Calculated properties

[r2SCAN meta-GGA] hexagonal lanthanum oxide, germanium substitutional on lanthanum, net spin moment: 0 μB for charge -1, 1 μB for charge -2 (remark: one charge is never the lowest (negative U); one vibration describes it poorly; the host also self-traps holes; from an extrapolated curve; such barriers missed their lab check, and real ones can be far lower): Marcus capture barrier (hole capture at charge -2) = 0.76 eV
[DD-r²SCAN] diamond cubic silicon, zinc on a lattice site adjacent to an oxygen interstitial, total magnetic moment 0 μB for q = 0 and 1 μB for q = -1, metastable configuration at q = 0 (remark: such barriers missed their lab check, and real ones can be far lower): Marcus capture barrier (electron capture at charge 0) = 0.04 eV, Marcus capture barrier (hole capture at charge -1) = 0.09 eV
[DD-r²SCAN] monoclinic HfO2 (P21/c), vacancy of Hf next to interstitial H, net spin 1 μB at charge 0 and 0 μB at charge -1 (remark: the host also self-traps holes; such barriers missed their lab check, and real ones can be far lower): Marcus capture barrier (hole capture at charge -1) = 0.06 eV
[DD-r²SCAN] rutile titanium dioxide (#136), gold substitutional on titanium, net spin moment: 0 μB for charge +1, 1 μB for charge 0 (remark: one charge is never the lowest (negative U); depends on the cell's size; a lower state was found; such barriers missed their lab check, and real ones can be far lower): Marcus capture barrier (electron capture at charge +1) = 0.11 eV
[r2SCAN meta-GGA] c-boron nitride, iron substitutional on boron, total magnetic moment 4 μB for q = +1 and 5 μB for q = 0, metastable configuration at q = +1 (remark: a lower electronic state was found; such barriers missed their lab check, and real ones can be far lower): Marcus capture barrier (hole capture at charge 0) = 0.00 eV
[r2SCAN meta-GGA] monoclinic IGZO (InGaZnO₄) (#10), silicon substitutional on gallium adjacent to an indium vacancy defect, ordered-cation cell, In site, coordination number 6 (O), d_avg = 2.19 Å, M = 1 μB (q = -1), M = 0 μB (q = -2) (remark: from an extrapolated curve; such barriers missed their lab check, and real ones can be far lower): Marcus capture barrier (electron capture at charge -1) = 0.61 eV, classical capture barrier from the configuration-coordinate curves (hole capture at charge -2) = 0.01 eV, Marcus capture barrier (hole capture at charge -2) = 0.00 eV
[r2SCAN meta-GGA] 4H-silicon carbide, carbon-on-silicon antisite adjacent to a magnesium substitutional on silicon, Si_k–Si_k site pair, M(q = -1) = 1 μ_B, M(q = -2) = 0 μ_B (remark: other motions may carry the capture; such barriers missed their lab check, and real ones can be far lower): Marcus capture barrier (hole capture at charge -2) = 0.47 eV
[DD-r²SCAN] wurtzite GaN (P63mc), Sc on Ga's site next to interstitial N, net spin 1 μB at charge +2 and 2 μB at charge +1 (remark: other motions may carry the capture; the carrier changes its orbital on the way; from an extrapolated curve; such barriers missed their lab check, and real ones can be far lower): Marcus capture barrier (electron capture at charge +2) = 0.54 eV
[r2SCAN meta-GGA] B4 zinc oxide, silicon substitutional on zinc adjacent to a hydrogen interstitial, net spin moment: 1 μB for charge +2, 0 μB for charge +1 (remark: one charge is never the lowest (negative U); the pair isn't bound at some charges; from an extrapolated curve; such barriers missed their lab check, and real ones can be far lower): Marcus capture barrier (electron capture at charge +2) = 0.00 eV, Marcus capture barrier (hole capture at charge +1) = 0.11 eV
[HISS] zinc-blende gallium arsenide, rhodium substitutional on gallium, net spin moment: 1 μB for charge +1, 2 μB for charge 0 (remark: the spin is unsure; such barriers missed their lab check, and real ones can be far lower): Marcus capture barrier (electron capture at charge +1) = 2.17 eV, Marcus capture barrier (hole capture at charge 0) = 0.06 eV
[DD-r²SCAN] monoclinic gallium oxide, bromine substitutional on oxygen, at the O site with 3 Ga neighbors (average distance 1.91 Å), spin moment 1 μB in the +2 charge state and 0 μB in the +1 charge state (remark: one charge is never the lowest (negative U); from an extrapolated curve; such barriers missed their lab check, and real ones can be far lower): Marcus capture barrier (electron capture at charge +2) = 1.98 eV
[HSE06 hybrid DFT] beta-silicon nitride (#176), carbon substitutional on silicon adjacent to a germanium substitutional on silicon, total magnetic moment 0 μB for q = -2 and 1 μB for q = -3, metastable configuration at q = -2 (remark: one charge is never the lowest (negative U); one vibration describes it poorly; from an extrapolated curve; such barriers missed their lab check, and real ones can be far lower): Marcus capture barrier (electron capture at charge -2) = 0.33 eV
[HSE06 hybrid DFT] tetragonal rutile tin dioxide, nickel substitutional on tin, net spin moment: 1 μB for charge +1, 0 μB for charge 0 (remark: from an extrapolated curve; such barriers missed their lab check, and real ones can be far lower): Marcus capture barrier (electron capture at charge +1) = 0.57 eV, Marcus capture barrier (hole capture at charge 0) = 0.10 eV
[HISS] cubic carbon (C) (#227), indium on a lattice site, net spin moment: 2 μB for charge +1, 1 μB for charge 0 (remark: the carrier changes its orbital on the way; such barriers missed their lab check, and real ones can be far lower): Marcus capture barrier (hole capture at charge 0) = 0.54 eV
[r2SCAN meta-GGA] α-quartz germanium dioxide, germanium vacancy defect, total magnetic moment 0 μB for q = -2 and 1 μB for q = -3, metastable configuration at q = -2 (remark: a lower electronic state was found; one charge is never the lowest (negative U); an unsure charge correction; one vibration describes it poorly; other motions may carry the capture; from an extrapolated curve; such barriers missed their lab check, and real ones can be far lower): Marcus capture barrier (hole capture at charge -3) = 0.06 eV
[HISS] α-alumina (#167), carbon substitutional on aluminum adjacent to an oxygen vacancy defect, net spin moment: 1 μB for charge +2, 0 μB for charge +1 (remark: one charge is never the lowest (negative U); a lower electronic state was found; one vibration describes it poorly; such barriers missed their lab check, and real ones can be far lower): Marcus capture barrier (electron capture at charge +2) = 0.67 eV, classical capture barrier from the configuration-coordinate curves (hole capture at charge +1) = 0.12 eV, Marcus capture barrier (hole capture at charge +1) = 0.01 eV
[HSE06 hybrid DFT] zinc-blende indium phosphide (#216), bismuth substitutional on indium, net spin moment: 0 μB for charge +2, 1 μB for charge +1 (remark: such barriers missed their lab check, and real ones can be far lower): Marcus capture barrier (electron capture at charge +2) = 0.91 eV, classical capture barrier from the configuration-coordinate curves (hole capture at charge +1) = 0.02 eV, Marcus capture barrier (hole capture at charge +1) = 0.01 eV
[r2SCAN meta-GGA] cubic magnesium oxide (MgO) (#225), iron substitutional on magnesium, net spin moment: 5 μB for charge +1, 4 μB for charge 0 (remark: the carrier changes its orbital on the way; such barriers missed their lab check, and real ones can be far lower): Marcus capture barrier (electron capture at charge +1) = 0.91 eV, classical capture barrier from the configuration-coordinate curves (hole capture at charge 0) = 0.47 eV, Marcus capture barrier (hole capture at charge 0) = 0.42 eV
[r2SCAN meta-GGA] cubic Y2O3 (Ia-3), Si on Y's site, on the Y site with 6 O neighbours at a mean 2.28 Å, net spin 0 μB at charge -1 and 1 μB at charge -2, in a metastable form at charge -2 (remark: it has rearranged away from the named sites; one charge would lose its carrier to a band; from an extrapolated curve; such barriers missed their lab check, and real ones can be far lower): Marcus capture barrier (electron capture at charge -1) = 0.35 eV
[HISS] wurtzite beryllium oxide (#186), beryllium vacancy defect, net spin moment: 1 μB for charge -1, 0 μB for charge -2 (remark: such barriers missed their lab check, and real ones can be far lower): Marcus capture barrier (hole capture at charge -2) = 0.38 eV
[HISS] alpha-quartz SiO2 (P3221), C on Si's site next to interstitial H, net spin 1 μB at charge 0 and 0 μB at charge -1, in a metastable form at charge 0 (remark: one charge is never the lowest (negative U); the carrier moves to other atoms on the way, and a lower barrier may exist; such barriers missed their lab check, and real ones can be far lower): Marcus capture barrier (hole capture at charge -1) = 0.52 eV
[r2SCAN meta-GGA] ordered Hf₀.₅Zr₀.₅O₂ (#7), silver substitutional on hafnium, net spin moment: 0 μB for charge -1, 1 μB for charge -2 (remark: such barriers missed their lab check, and real ones can be far lower): Marcus capture barrier (electron capture at charge -1) = 1.46 eV
[HSE06 hybrid DFT] zinc-blende Si₀.₅Ge₀.₅ (#216), antimony substitutional on silicon adjacent to a silicon vacancy defect, chemically ordered alloy, total spin moment of 0 μ_B in the +1 charge state and 1 μ_B in the 0 charge state (remark: the same atoms are lower as another defect; the spin is unsure; such barriers missed their lab check, and real ones can be far lower): Marcus capture barrier (electron capture at charge +1) = 1.10 eV, classical capture barrier from the configuration-coordinate curves (hole capture at charge 0) = 0.09 eV, Marcus capture barrier (hole capture at charge 0) = 0.04 eV
[HISS] monoclinic zirconia, barium substitutional on zirconium, net spin moment: 0 μB for charge 0, 1 μB for charge -1 (remark: a lower electronic state was found; one charge is never the lowest (negative U); the host also self-traps holes; from an extrapolated curve; such barriers missed their lab check, and real ones can be far lower): Marcus capture barrier (hole capture at charge -1) = 0.11 eV